Within r2SCAN+rVV10, ordered Ba₀.₂Sr₀.₈S (Immm, No. 71) is found to have a K/G of 1.57, a longitudinal elastic wave velocity (vl) of 5.05 km/s, a vt of 2.97 km/s, a Debye velocity of 3.29 km/s, a Debye characteristic temperature of 321 K and a minimum lattice thermal conductivity of 0.66 W/(m K).
Within r2SCAN, ZrRhPdPt intermetallic (Pmmm, No. 47) is found to have a lightness (L*) of 81, an a* value of -1, a CIELAB b* (+ yellow, − blue) of -2 and a metric chroma C*ab of 2.
Sc₅Rh₄Cu intermetallic (P4/mmm, No. 123) was studied in r2SCAN, where its formation energy from the elements equals -0.91 eV per atom.
Within r2SCAN+rVV10, americium iodide (AmI₃) (Cmcm, No. 63) is found to have a modulus of the Am atomic spin moment with SO coupling of 5.98 μ_B and a total spin magnetic moment with spin-orbit coupling of 5.93 μB per formula unit.
Within r2SCAN, TiVAl₆ intermetallic (P4/mmm, No. 123) is found to have a bulk modulus of 123 GPa.
MgAl2(AsO4)2(OH)2·8H2O (P-1) was studied in r2SCAN, where its per-atom electron population of the occupied As(4p) states equals 1.2, its DOS-weighted average of E − E_VBM over occupied As 4p states equals -4.41 eV, its per-atom electron population of the occupied O(2p) states equals 5.1 and its DOS-weighted average of E − E_VBM over occupied O 2p states equals -2.87 eV.
lithium erbium scandium selenide (Li₃ErSc₂Se₆) (C2/m, No. 12) was studied in r2SCAN, where its me* equals 0.58 m_0.
SrZnAl intermetallic (P6̄m2, No. 187) was studied in r2SCAN, where its DOS(EF) equals 0.59 per eV per atom.